Relaxed structures from a DFT study of the ligand transfer F* + Zn(CH3)2 → CH3* + ZnF(CH3), which hands CH3 to a top Al atom (originally bonded to 6 F) on α-AlF3(01-12) at its sixfold site

They can include metastable forms and reference structures, such as a clean host or a free molecule. Learned potentials proposed many of the starting structures, and made any amorphous part.

A slab (Al48C2F144H6Zn), relaxed in r2SCAN+rVV10 with the first 56 atoms held:
201
Lattice="13.872 0 0 0.5614 13.8607 0 0 0 27.5" pbc="T T F"
F 6.68 0.451 6
F 13.616 0.451 6.001
F 3.353 3.916 6
F 10.285 3.914 6.001
F 6.958 7.379 6.001
F 13.898 7.383 6
F 3.633 10.847 6
F 10.57 10.849 6
F 1.965 0.369 7.363
F 8.901 0.369 7.363
F 3.991 1.794 7.396
F 10.927 1.794 7.397
F 5.574 3.834 7.363
F 12.509 3.834 7.362
F 0.663 5.26 7.395
F 7.6 5.259 7.396
F 2.246 7.3 7.363
F 9.181 7.299 7.362
F 4.272 8.725 7.396
F 11.207 8.725 7.395
F 5.854 10.765 7.363
F 12.791 10.765 7.363
F 0.944 12.19 7.396
F 7.88 12.19 7.396
Al 0.153 0.141 7.579
Al 7.089 0.141 7.579
Al 3.762 3.606 7.579
Al 10.697 3.606 7.58
Al 0.434 7.072 7.579
Al 7.37 7.071 7.579
Al 4.042 10.536 7.579
Al 10.978 10.537 7.579
Al 3.605 0.18 7.966
Al 10.541 0.18 7.967
Al 0.277 3.646 7.966
Al 7.214 3.645 7.967
Al 3.886 7.111 7.966
Al 10.822 7.111 7.965
Al 0.559 10.576 7.966
Al 7.494 10.576 7.966
F 6.93 1.913 8.076
F 13.866 1.913 8.076
F 2.002 3.298 8.083
F 8.938 3.297 8.086
F 3.603 5.378 8.076
F 10.539 5.378 8.075
F 5.611 6.763 8.085
F 12.546 6.763 8.082
F 7.211 8.843 8.075
F 14.147 8.843 8.077
F 2.283 10.227 8.084
F 9.219 10.228 8.083
F 3.883 12.308 8.076
F 10.819 12.308 8.077
F 5.891 13.693 8.084
F 12.827 13.693 8.084
F 4.141 3.34 9.423
F 11.076 3.337 9.418
F 0.819 6.793 9.414
F 7.746 6.804 9.424
F 4.423 10.268 9.42
F 1.093 13.732 9.423
F 8.027 13.738 9.423
F 11.339 10.291 9.46
F 3.288 0.606 9.614
F 10.237 0.582 9.626
F 6.895 4.074 9.614
F 13.835 4.068 9.614
F 3.579 7.534 9.617
F 10.503 7.533 9.61
F 7.197 11.002 9.616
F 14.123 11.003 9.613
F 5.452 0.603 10.87
F 12.394 0.596 10.884
F 0.665 2.011 10.882
F 7.598 2.023 10.878
F 2.129 4.06 10.874
F 9.061 4.072 10.876
F 4.279 5.482 10.884
F 11.214 5.475 10.86
F 5.743 7.533 10.892
F 12.677 7.512 10.87
F 0.967 8.937 10.863
F 7.886 8.947 10.881
F 2.417 10.993 10.864
F 9.353 10.995 10.941
F 4.556 12.413 10.883
F 11.495 12.408 10.954
Al 0.268 0.268 11.14
Al 7.206 0.281 11.139
Al 3.88 3.742 11.138
Al 10.814 3.741 11.132
Al 0.56 7.202 11.121
Al 7.496 7.21 11.14
Al 4.163 10.672 11.136
Al 11.108 10.666 11.222
Al 3.742 0.281 11.348
Al 0.415 3.738 11.345
Al 7.349 3.75 11.346
Al 10.96 7.201 11.334
Al 0.705 10.667 11.342
Al 10.679 0.281 11.382
Al 4.029 7.211 11.352
Al 7.633 10.681 11.354
F 3.492 2.045 11.616
F 10.42 2.056 11.602
F 5.595 3.425 11.615
F 12.533 3.424 11.611
F 7.097 5.513 11.616
F 14.046 5.503 11.612
F 2.276 6.879 11.61
F 9.208 6.874 11.608
F 10.715 8.945 11.621
F 3.773 8.972 11.617
F 12.844 10.318 11.607
F 5.874 10.351 11.598
F 7.371 12.447 11.611
F 14.33 12.429 11.621
F 2.551 13.817 11.61
F 9.477 13.831 11.622
F 13.844 0.725 12.881
F 6.874 0.758 12.87
F 3.568 4.21 12.876
F 10.508 4.225 12.871
F 7.22 7.676 12.888
F 14.123 7.67 12.85
F 3.854 11.134 12.877
F 10.857 11.055 12.965
F 4.128 0.012 13.07
F 11.072 0.088 13.093
F 0.814 3.455 13.062
F 7.735 3.476 13.068
F 4.428 6.938 13.072
F 11.32 6.87 13.059
F 1.149 10.397 13.054
F 7.964 10.403 13.07
F 11.509 8.997 14.313
F 13.004 11.044 14.319
F 2.112 0.65 14.411
F 9.025 0.683 14.415
F 4.264 2.149 14.413
F 5.721 4.111 14.428
F 12.677 4.14 14.38
F 0.996 5.591 14.367
F 7.87 5.616 14.389
F 2.418 7.576 14.396
F 4.548 9.074 14.421
F 8.133 12.556 14.411
Al 0.37 0.42 14.531
Al 7.297 0.43 14.514
F 11.226 2.183 14.456
Al 3.979 3.884 14.523
Al 10.932 3.902 14.514
Al 0.69 7.316 14.477
Al 7.589 7.35 14.542
Al 4.256 10.814 14.528
F 5.992 11.041 14.45
F 1.247 12.537 14.502
F 9.348 7.545 14.586
Al 11.257 10.767 14.717
Al 3.873 0.402 14.908
Al 0.559 3.864 14.89
Al 7.49 3.872 14.9
Al 4.172 7.329 14.911
Al 11.145 7.32 14.863
Al 0.827 10.783 14.872
Al 7.775 10.801 14.906
Al 10.792 0.415 14.998
F 12.942 6.958 15.047
F 9.522 10.442 15.02
F 11.03 12.499 15.041
F 5.67 0.106 15.103
F 12.637 0.085 15.119
F 0.242 2.075 15.133
F 7.162 2.081 15.136
F 2.356 3.552 15.106
F 9.295 3.589 15.082
F 3.847 5.53 15.13
F 5.962 7.009 15.11
F 0.511 8.956 15.088
F 7.43 8.989 15.135
F 2.629 10.477 15.111
F 4.114 12.463 15.127
F 10.818 5.539 15.177
F 11.641 10.446 16.417
F 3.573 0.817 16.491
F 0.252 4.321 16.463
F 7.229 4.306 16.486
F 3.856 7.741 16.493
F 11.081 7.795 16.505
F 0.488 11.025 16.503
F 7.498 11.211 16.497
C 10.493 0.89 16.868
H 9.675 1.603 17.017
H 11.379 1.345 17.325
Zn 12.642 9.153 17.343
H 10.256 0.018 17.485
H 13.766 7.077 18.13
H 1.005 8.475 18.204
C 13.859 8.134 18.389
H 13.64 8.246 19.45

A slab (Al48C2F144H6Zn), relaxed in r2SCAN+rVV10 with the first 56 atoms held:
201
Lattice="13.872 0 0 0.5614 13.8607 0 0 0 27.5" pbc="T T F"
F 6.68 0.451 6
F 13.616 0.451 6.001
F 3.353 3.916 6
F 10.285 3.914 6.001
F 6.958 7.379 6.001
F 13.898 7.383 6
F 3.633 10.847 6
F 10.57 10.849 6
F 1.965 0.369 7.363
F 8.901 0.369 7.363
F 3.991 1.794 7.396
F 10.927 1.794 7.397
F 5.574 3.834 7.363
F 12.509 3.834 7.362
F 0.663 5.26 7.395
F 7.6 5.259 7.396
F 2.246 7.3 7.363
F 9.181 7.299 7.362
F 4.272 8.725 7.396
F 11.207 8.725 7.395
F 5.854 10.765 7.363
F 12.791 10.765 7.363
F 0.944 12.19 7.396
F 7.88 12.19 7.396
Al 0.153 0.141 7.579
Al 7.089 0.141 7.579
Al 3.762 3.606 7.579
Al 10.697 3.606 7.58
Al 0.434 7.072 7.579
Al 7.37 7.071 7.579
Al 4.042 10.536 7.579
Al 10.978 10.537 7.579
Al 3.605 0.18 7.966
Al 10.541 0.18 7.967
Al 0.277 3.646 7.966
Al 7.214 3.645 7.967
Al 3.886 7.111 7.966
Al 10.822 7.111 7.965
Al 0.559 10.576 7.966
Al 7.494 10.576 7.966
F 6.93 1.913 8.076
F 13.866 1.913 8.076
F 2.002 3.298 8.083
F 8.938 3.297 8.086
F 3.603 5.378 8.076
F 10.539 5.378 8.075
F 5.611 6.763 8.085
F 12.546 6.763 8.082
F 7.211 8.843 8.075
F 14.147 8.843 8.077
F 2.283 10.227 8.084
F 9.219 10.228 8.083
F 3.883 12.308 8.076
F 10.819 12.308 8.077
F 5.891 13.693 8.084
F 12.827 13.693 8.084
F 4.14 3.34 9.423
F 11.076 3.338 9.418
F 0.82 6.793 9.413
F 7.746 6.805 9.424
F 4.423 10.268 9.42
F 1.093 13.733 9.423
F 8.027 13.739 9.422
F 11.339 10.291 9.46
F 3.288 0.606 9.614
F 10.237 0.583 9.625
F 6.895 4.074 9.614
F 13.835 4.067 9.614
F 3.579 7.534 9.617
F 10.503 7.533 9.61
F 7.197 11.002 9.616
F 14.123 11.003 9.613
F 5.451 0.603 10.869
F 12.394 0.596 10.884
F 0.664 2.01 10.883
F 7.597 2.023 10.878
F 2.129 4.059 10.874
F 9.061 4.072 10.875
F 4.278 5.482 10.884
F 11.214 5.476 10.86
F 5.743 7.533 10.893
F 12.677 7.512 10.869
F 0.967 8.937 10.862
F 7.886 8.947 10.882
F 2.417 10.993 10.863
F 9.352 10.995 10.941
F 4.555 12.413 10.883
F 11.494 12.408 10.952
Al 0.268 0.268 11.14
Al 7.205 0.281 11.138
Al 3.88 3.742 11.138
Al 10.814 3.742 11.133
Al 0.56 7.201 11.12
Al 7.496 7.21 11.141
Al 4.162 10.672 11.136
Al 11.107 10.667 11.223
Al 3.742 0.281 11.348
Al 0.414 3.738 11.346
Al 7.349 3.75 11.347
Al 10.961 7.201 11.336
Al 0.705 10.668 11.341
Al 10.679 0.281 11.382
Al 4.029 7.211 11.352
Al 7.633 10.681 11.354
F 3.493 2.045 11.616
F 10.42 2.056 11.602
F 5.595 3.425 11.615
F 12.532 3.424 11.612
F 7.097 5.512 11.616
F 14.047 5.503 11.611
F 2.276 6.879 11.61
F 9.208 6.874 11.608
F 10.715 8.945 11.62
F 3.773 8.972 11.617
F 12.844 10.319 11.607
F 5.873 10.351 11.598
F 7.371 12.447 11.61
F 14.329 12.429 11.62
F 2.551 13.816 11.609
F 9.476 13.831 11.621
F 14.123 7.669 12.847
F 13.844 0.722 12.882
F 6.872 0.759 12.87
F 3.568 4.21 12.877
F 10.507 4.228 12.871
F 7.221 7.675 12.889
F 3.853 11.133 12.878
F 10.856 11.056 12.965
F 4.128 0.011 13.07
F 11.073 0.085 13.091
F 0.813 3.454 13.063
F 7.735 3.476 13.069
F 4.426 6.938 13.073
F 11.32 6.873 13.059
F 1.15 10.4 13.053
F 7.964 10.402 13.07
F 11.51 9 14.314
F 13.003 11.049 14.318
F 2.111 0.649 14.41
F 9.024 0.683 14.409
F 4.263 2.148 14.413
F 11.223 2.184 14.444
F 5.721 4.11 14.428
F 12.676 4.139 14.382
F 0.998 5.588 14.366
F 7.871 5.616 14.392
F 2.417 7.575 14.398
F 4.545 9.074 14.422
F 8.132 12.556 14.41
Al 0.369 0.421 14.533
Al 7.296 0.43 14.513
Al 3.979 3.883 14.523
Al 10.931 3.903 14.513
Al 0.689 7.313 14.474
Al 7.591 7.351 14.544
Al 4.254 10.813 14.529
F 5.991 11.04 14.451
F 1.245 12.537 14.515
F 9.349 7.546 14.588
Al 11.255 10.77 14.718
Al 3.872 0.401 14.907
Al 0.558 3.864 14.892
Al 7.49 3.871 14.902
Al 4.171 7.327 14.912
Al 11.147 7.323 14.867
Al 0.825 10.782 14.869
Al 7.775 10.801 14.907
Al 10.79 0.418 14.994
F 12.944 6.956 15.045
F 9.522 10.443 15.021
F 11.026 12.502 15.042
F 5.669 0.106 15.102
F 12.635 0.088 15.12
F 0.242 2.075 15.134
F 7.162 2.08 15.136
F 2.355 3.551 15.106
F 9.295 3.588 15.085
F 3.847 5.529 15.13
F 5.962 7.009 15.11
F 0.509 8.956 15.078
F 7.43 8.99 15.136
F 2.626 10.478 15.113
F 4.113 12.463 15.127
F 10.817 5.539 15.176
F 11.643 10.452 16.418
F 3.572 0.816 16.49
F 0.25 4.32 16.464
F 7.226 4.304 16.488
F 3.856 7.739 16.494
F 11.089 7.797 16.506
F 0.478 11.005 16.504
F 7.497 11.213 16.498
C 10.501 0.904 16.863
H 9.602 1.508 17.033
H 11.336 1.484 17.272
Zn 12.684 9.186 17.336
H 10.406 0.025 17.509
H 1.033 8.314 18.031
H 13.633 7.086 18.288
C 13.884 8.143 18.377
H 13.83 8.429 19.427

A slab (Al48CF143H3), relaxed in r2SCAN+rVV10 with the first 56 atoms held:
195
Lattice="13.872 0 0 0.5614 13.8607 0 0 0 27.5" pbc="T T F"
F 6.68 0.451 6
F 13.616 0.451 6.001
F 3.353 3.916 6
F 10.285 3.914 6.001
F 6.958 7.379 6.001
F 13.898 7.383 6
F 3.633 10.847 6
F 10.57 10.849 6
F 1.965 0.369 7.363
F 8.901 0.369 7.363
F 3.991 1.794 7.396
F 10.927 1.794 7.397
F 5.574 3.834 7.363
F 12.509 3.834 7.362
F 0.663 5.26 7.395
F 7.6 5.259 7.396
F 2.246 7.3 7.363
F 9.181 7.299 7.362
F 4.272 8.725 7.396
F 11.207 8.725 7.395
F 5.854 10.765 7.363
F 12.791 10.765 7.363
F 0.944 12.19 7.396
F 7.88 12.19 7.396
Al 0.153 0.141 7.579
Al 7.089 0.141 7.579
Al 3.762 3.606 7.579
Al 10.697 3.606 7.58
Al 0.434 7.072 7.579
Al 7.37 7.071 7.579
Al 4.042 10.536 7.579
Al 10.978 10.537 7.579
Al 3.605 0.18 7.966
Al 10.541 0.18 7.967
Al 0.277 3.646 7.966
Al 7.214 3.645 7.967
Al 3.886 7.111 7.966
Al 10.822 7.111 7.965
Al 0.559 10.576 7.966
Al 7.494 10.576 7.966
F 6.93 1.913 8.076
F 13.866 1.913 8.076
F 2.002 3.298 8.083
F 8.938 3.297 8.086
F 3.603 5.378 8.076
F 10.539 5.378 8.075
F 5.611 6.763 8.085
F 12.546 6.763 8.082
F 7.211 8.843 8.075
F 14.147 8.843 8.077
F 2.283 10.227 8.084
F 9.219 10.228 8.083
F 3.883 12.308 8.076
F 10.819 12.308 8.077
F 5.891 13.693 8.084
F 12.827 13.693 8.084
F 4.14 3.339 9.423
F 11.077 3.34 9.422
F 0.812 6.803 9.423
F 7.748 6.804 9.424
F 4.421 10.269 9.424
F 11.357 10.271 9.424
F 1.092 13.734 9.424
F 8.029 13.734 9.423
F 3.295 0.603 9.616
F 10.238 0.594 9.624
F 6.899 4.07 9.615
F 13.838 4.07 9.615
F 3.575 7.533 9.616
F 10.51 7.533 9.615
F 7.182 10.998 9.615
F 14.12 10.998 9.616
F 5.459 0.596 10.878
F 12.395 0.596 10.89
F 0.669 2.015 10.879
F 7.603 2.016 10.881
F 2.131 4.062 10.877
F 9.065 4.063 10.876
F 4.277 5.48 10.883
F 11.213 5.48 10.879
F 5.739 7.527 10.88
F 12.675 7.525 10.88
F 0.95 8.943 10.88
F 7.885 8.944 10.882
F 2.413 10.99 10.879
F 9.347 10.991 10.878
F 4.559 12.41 10.884
F 11.496 12.41 10.896
Al 0.274 0.275 11.141
Al 7.212 0.275 11.139
Al 3.882 3.74 11.14
Al 10.818 3.74 11.138
Al 0.555 7.205 11.141
Al 7.491 7.206 11.141
Al 4.164 10.67 11.141
Al 11.1 10.672 11.141
Al 0.417 3.743 11.35
Al 7.353 3.744 11.349
Al 3.746 0.278 11.352
Al 10.684 0.278 11.38
Al 4.026 7.208 11.352
Al 10.962 7.208 11.351
Al 0.699 10.672 11.351
Al 7.635 10.674 11.35
F 3.496 2.042 11.615
F 10.429 2.046 11.616
F 5.599 3.421 11.612
F 12.536 3.421 11.611
F 7.103 5.508 11.615
F 14.041 5.507 11.615
F 2.272 6.884 11.612
F 9.208 6.885 11.612
F 3.777 8.972 11.616
F 10.713 8.971 11.613
F 5.881 10.349 11.611
F 12.818 10.347 11.61
F 7.384 12.437 11.613
F 14.324 12.435 11.615
F 2.554 13.815 11.61
F 9.486 13.817 11.616
F 6.9 0.742 12.874
F 13.849 0.742 12.874
F 3.575 4.203 12.878
F 10.509 4.212 12.872
F 7.185 7.669 12.879
F 14.121 7.668 12.878
F 3.861 11.134 12.879
F 10.791 11.129 12.876
F 4.135 0.007 13.072
F 11.058 0.021 13.098
F 0.814 3.473 13.068
F 7.74 3.474 13.069
F 4.417 6.934 13.07
F 11.35 6.932 13.07
F 1.096 10.39 13.066
F 8.018 10.395 13.069
F 2.125 0.63 14.428
F 4.266 2.14 14.417
F 11.214 2.156 14.435
F 5.726 4.096 14.424
F 12.67 4.112 14.398
F 0.944 5.607 14.424
F 7.868 5.606 14.418
F 2.402 7.561 14.412
F 9.336 7.554 14.423
F 4.547 9.068 14.411
F 11.489 9.064 14.407
F 6.01 11.018 14.436
F 12.953 11.014 14.404
F 1.24 12.528 14.388
F 8.147 12.529 14.395
Al 0.383 0.405 14.52
Al 7.309 0.407 14.52
F 9.047 0.619 14.453
Al 3.982 3.877 14.528
Al 10.927 3.885 14.517
Al 0.66 7.345 14.527
Al 7.592 7.344 14.529
Al 4.267 10.806 14.529
Al 11.208 10.801 14.521
Al 3.886 0.393 14.917
Al 0.553 3.858 14.908
Al 7.49 3.858 14.909
Al 4.163 7.325 14.913
Al 11.103 7.325 14.913
Al 0.842 10.792 14.904
Al 7.78 10.788 14.912
Al 10.818 0.407 15.023
F 5.686 0.085 15.099
F 12.646 0.064 15.102
F 0.248 2.056 15.119
F 7.18 2.058 15.123
F 2.355 3.554 15.101
F 9.293 3.563 15.087
F 3.857 5.524 15.13
F 10.8 5.524 15.136
F 5.964 7.022 15.101
F 12.904 7.021 15.098
F 0.538 8.99 15.136
F 7.469 8.988 15.136
F 2.641 10.481 15.1
F 9.576 10.471 15.085
F 11.084 12.429 15.146
F 4.141 12.453 15.131
F 3.604 0.812 16.5
F 0.246 4.261 16.491
F 7.211 4.259 16.498
F 3.866 7.743 16.493
F 10.814 7.748 16.494
F 0.549 11.229 16.481
F 7.513 11.221 16.495
C 10.533 0.888 16.888
H 9.708 1.594 17.035
H 11.419 1.359 17.326
H 10.313 0.025 17.522
